First-principles data

Within r2SCAN+rVV10, CdSnO3 in R-3c is found to have a ΔHf of -1.69 eV per atom.
Within optB88-vdW, rhombohedral MoTi3C4 in R-3m is found to have a ΔHf of -0.78 eV per atom.
Within MACE-MPA-0 (machine-learned potential), NaHgBiBr3Cl3 in P1 is found to have a ΔHf of -1.09 eV per atom.
Within RPA@r2SCAN, hexagonal HfGe in P63/mmc is found to have a ΔHf of -0.58 eV per atom.